First-principles data

According to r2SCAN, a neutral vacancy on the indium sublattice (site 4 of 4) in GaIn2As2Sb (space group P3m1) (36-atom cell) (remark: doubtful: the moment doesn't fit the electron count, so bands are partly filled on this k-mesh) has a cell spin magnetic moment of 0.589 μ_B and a maximum site-projected spin moment of 0.133 μ_B. At the optB88-vdW level, a lithium-for-magnesium substitution (site 3 of 5) in ZnMg7O8 (space group P2/m) (7.14% Li) (remark: doubtful: the moment doesn't fit the electron count, so bands are partly filled on this k-mesh) shows a cell spin magnetic moment of 0.837 μ_B and a maximum site-projected spin moment of 0.120 μ_B. According to PBE, a strontium-for-potassium substitution (site 1 of 2) in AuKC2N2 (space group R-3) (1 in 6) (remark: doubtful) has a cell spin magnetic moment of 0.486 μ_B and a maximum site-projected spin moment of 0.008 μ_B. According to PBEsol, a neutral vacancy on the potassium sublattice in antifluorite K2O (space group Fm-3m) (48-atom cell) has a cell spin magnetic moment of 1 μ_B and a maximum site-projected spin moment of 0.088 μ_B.